Simulation summary

## Au2HgAs2 (space group Cmcm)
HSE06 results
computed min. direct gap: 0.60 eV